Computed values

We ran r²SCAN+rVV10 on KRbS (#62) and found that its mass density is 2.74 g/cm3, its decomposition energy (negative if stable) is -22 meV per atom and its cohesive energy E$_{c}$ is 2.88 eV per atom.

We ran DFT-PBE on HgNa$_{2}$S$_{4}$Sn (#7) and found that its mass density is 3.63 g/cm3, its decomposition energy (negative if stable) is 4 meV per atom and its cohesive energy E$_{c}$ is 2.90 eV per atom.

We ran DFT-r2SCAN on CuGdLi$_{8}$ (#99) and found that its mass density is 2.21 g/cm3, its decomposition energy (negative if stable) is 32 meV per atom, its cohesive energy E$_{c}$ is 2.06 eV per atom and its DOS at the Fermi level is 0.50 per eV per atom.

We ran r²SCAN+rVV10 on FeSbSe (#14) and found that its mass density is 7.99 g/cm3, its decomposition energy (negative if stable) is 81 meV per atom and its cohesive energy E$_{c}$ is 3.65 eV per atom. As measured, FeSbSe (P21/c) has a density of 7.65 g/cm³ (arsenopyrite type, 298 K, X-ray density).

We ran DFT-r2SCAN on Li2CrH4 (Pbam) and found that its mass density is 2.07 g/cm3, its decomposition energy (negative if stable) is 1 meV per atom, its cohesive energy E$_{c}$ is 2.55 eV per atom and its DOS at the Fermi level is 0.12 per eV per atom.

When CuO$_{3}$V (#62) is calculated with r²SCAN+rVV10, the mass density is 5.22 g/cm3 and the cohesive energy E$_{c}$ is 5.47 eV per atom.

When BiO$_{2}$Rb (#15) (NSP calculation) is calculated with DFT-r2SCAN, the mass density is 6.34 g/cm3 and the cohesive energy E$_{c}$ is 3.64 eV per atom.

We ran DFT-PBE on Ti3V2Ir2Si (P-4m2) and found that its mass density is 9.41 g/cm3, its decomposition energy (negative if stable) is 144 meV per atom, its cohesive energy E$_{c}$ is 6.30 eV per atom and its DOS at the Fermi level is 0.63 per eV per atom.